We ran r2SCAN meta-GGA on w-Al0.67Sc0.33N:Y with Y at 8.33% of cation sites ((0001) film at -1% biaxial strain, one quasi-random Al28Sc16Y4N48 cell) (remark: not checked against measurements) and found that its lattice constant a is 3.295 Å and its lattice constant c is 5.106 Å.
When the surface reaction RuF5* + Al* → RuF4* + AlF* on the Al-terminated RuAl(100) surface is calculated with rev-vdW-DF2 (remark: this method missed its lab check; the saddle is only one stage's, and another may be higher; DFT didn't follow the whole path), the activation barrier from the separately adsorbed reactants is 0.32 eV.
We ran r2SCAN+rVV10 on a free-standing (-201) nanosheet of β-Ga2O3 (C2/m) containing 6 layers of cations (indexed on a 12.2 × 3.0 × 5.8 Å cell, bare) (remark: this method missed its lab check) and found that its change from the bulk in the spacing between cation layers 1 and 2 (counted from the surface, mean of both faces) is -26.4 %, its change from the bulk in the spacing between cation layers 2 and 3 (counted from the surface, mean of both faces) is 5.5 % and its change from the bulk in the spacing between cation layers 3 and 4 (counted from the surface, mean of both faces) is 0.8 %.
We ran r2SCAN+rVV10 on single Nb atom on freestanding pristine monolayer WSe2 in the 1H phase (remark: this method missed its lab check) and found that its energy relative to the free atom (at the transition state for passing through) is -0.84 eV and its energy relative to bulk Nb (at the transition state for passing through) is 5.92 eV.